Q: What does r²SCAN give for orthorhombic Nb2C (Pbcn, #60) (spin-orbit: if heavy)?
A: The logarithmic mean energy of the phonons that couple in r2SCAN, with any correction for spin-orbit coupling is 24.2 meV, the London penetration depth without defects in r2SCAN, with any correction for spin-orbit coupling is 85 nm, the coherence length without defects in r2SCAN, with any correction for spin-orbit coupling is 2961 nm and the product of λ and the phonons' mean square energy in r2SCAN, with any correction for spin-orbit coupling is 432 meV².

Task: estimate the r²SCAN result for Nb2Ge (I4/mcm) (spin-orbit: if heavy).
Answer: logarithmic mean energy of the phonons that couple in r2SCAN, with any correction for spin-orbit coupling 16.5 meV, London penetration depth without defects in r2SCAN, with any correction for spin-orbit coupling 78 nm, coherence length without defects in r2SCAN, with any correction for spin-orbit coupling 49 nm, spread of the superconducting gap over the Fermi surface in r2SCAN, with any correction for spin-orbit coupling 78 % and product of λ and the phonons' mean square energy in r2SCAN, with any correction for spin-orbit coupling 251 meV²

Task: estimate the r²SCAN result for orthorhombic RuScSi (Pnma, #62) (spin-orbit: if heavy).
Answer: logarithmic mean energy of the phonons that couple in r2SCAN, with any correction for spin-orbit coupling 19.8 meV, London penetration depth without defects in r2SCAN, with any correction for spin-orbit coupling 77 nm, coherence length without defects in r2SCAN, with any correction for spin-orbit coupling 52 nm, spread of the superconducting gap over the Fermi surface in r2SCAN, with any correction for spin-orbit coupling 24 % and product of λ and the phonons' mean square energy in r2SCAN, with any correction for spin-orbit coupling 391 meV²

Q: What does r²SCAN give for tetragonal Cu4SrSi3 (P4/mmm, #123) (spin-orbit: if heavy)?
A: The logarithmic mean energy of the phonons that couple in r2SCAN, with any correction for spin-orbit coupling is 17.7 meV, the London penetration depth without defects in r2SCAN, with any correction for spin-orbit coupling is 39 nm, the coherence length without defects in r2SCAN, with any correction for spin-orbit coupling is 4338 nm and the product of λ and the phonons' mean square energy is 227.9 meV².

Task: estimate the r²SCAN result for orthorhombic In4PdCa (Pmma, #51) (spin-orbit: if heavy).
Answer: logarithmic mean energy of the phonons that couple in r2SCAN, with any correction for spin-orbit coupling 8.4 meV, London penetration depth without defects in r2SCAN, with any correction for spin-orbit coupling 52 nm, coherence length without defects in r2SCAN, with any correction for spin-orbit coupling 3600 nm and product of λ and the phonons' mean square energy in r2SCAN, with any correction for spin-orbit coupling 49 meV²

Q: What does r²SCAN give for Sc2SeS (R-3m) (spin-orbit: if heavy)?
A: The logarithmic mean energy of the phonons that couple in r2SCAN, with any correction for spin-orbit coupling is 17.5 meV, the London penetration depth without defects is 63 nm, the coherence length without defects in r2SCAN, with any correction for spin-orbit coupling is 361 nm, the spread of the superconducting gap over the Fermi surface in r2SCAN, with any correction for spin-orbit coupling is 72 % and the product of λ and the phonons' mean square energy in r2SCAN, with any correction for spin-orbit coupling is 209 meV².

Q: What does r²SCAN give for orthorhombic Zn4Cu4Ca3 (Immm, #71) (spin-orbit: if heavy)?
A: The logarithmic mean energy of the phonons that couple in r2SCAN, with any correction for spin-orbit coupling is 10.5 meV and the product of λ and the phonons' mean square energy is 69.2 meV².

Task: estimate the r²SCAN result for tetragonal Cu2Ti3 (P4/nmm, #129) (spin-orbit: if heavy).
Answer: logarithmic mean energy of the phonons that couple in r2SCAN, with any correction for spin-orbit coupling 16.1 meV and product of λ and the phonons' mean square energy in r2SCAN, with any correction for spin-orbit coupling 146 meV²